First-principles data

Within PBE, BeSc2P2Se in No. 187 is found to have a unit cell dimension a of 3.945 Å, a length of lattice vector c of 9.988 Å, a crystal density of 2.958 g/cc and a mean nearest-neighbour distance of 2.336 Å.
Within PET-OMAD-S (machine-learned potential), In3GaSe4 in No. 121 is found to have a cell volume per atom of 25.5 A^3/atom.